First-principles data

| Formula | Space group | System | Theory | Calculated band gap Eg [eV] |
|---|---|---|---|---|
| MnBAsO | Pmc2_1 | under an applied pressure of 3 GPa | rMS-RPBEl | 0.00 |
| MnPtCu2 | P4/mmm | at 2.5 GPa | vdW-DF | 0.00 |
| Mo2Co3Si Laves phase | - | at the lattice parameters of Mn2Co3Si | SOGGA | 0.00 |
| TaMo2 | Fd-3m | - | HSEsol | 0.00 |